{"formula": "MnMg₃O₄", "sg": "I4/mmm", "xc": "r2SCAN+rVV10", "remark": "not the ground state", "largest spin moment on one atom [μB]": 4.334}
{"formula": "MoHf₂O₆", "sg": "C2/m", "xc": "PBEsol+U", "largest spin moment on one atom [μB]": 1.978}
{"formula": "CaP₂N₄", "sg": "Cc", "case": "Mo_P (site 2 of 2), 1-in-8 replacement", "xc": "PBEsol", "remark": "doubtful: two programs disagree under PBEsol", "largest spin moment on one atom [μB]": 0.419}
{"formula": "HfLa₂O₅", "sg": "C2/c", "case": "Hfᵢ⁰, 48-atom supercell", "xc": "r2SCAN", "remark": "doubtful: two programs disagree under PBEsol", "largest spin moment on one atom [μB]": 0.407}
{"formula": "SnCr₂MnO₆", "sg": "R3", "xc": "r2SCAN+rVV10", "largest spin moment on one atom [μB]": 4.255}
{"formula": "MnK₂H₆", "sg": "Fm3̄m", "case": "Bi_Mn, 1-in-4 replacement", "xc": "LAK", "largest spin moment on one atom [μB]": 3.199}
{"formula": "Cr₂CaBa₂O₆", "sg": "I4/mmm", "xc": "r2SCAN", "largest spin moment on one atom [μB]": 2.453}
{"formula": "VSn2S2Se4", "sg": "Cm", "case": "sheet, 1 layer", "xc": "HSE06+D3(BJ)", "largest spin moment on one atom [μB]": 1.338}